orthorhombic MoTa₇ [Pmmm], point defect Mo_Ta⁰ (site 4 of 5), Mo-rich limit, 32-atom supercell / SevenNet-l3i5 (machine-learned potential) / E_f -0.30 eV
monoclinic SnGe₉Si₂ [Cm] / r2SCAN / calculated HOMO-LUMO gap 0.129 eV
tetragonal MnHf₄ [I4/m], point defect Cᵢ⁰, calculated in a cell of 25 atoms / LDA / DOS within ~0.4 eV of E_F 0.984 states/eV per atom
Al₅Se₈, (001)-oriented film, thickness ≈ 10 Å, S substituted for the outermost Se / LDA / DOS within ~0.2 eV of E_F 0.269 states/eV per atom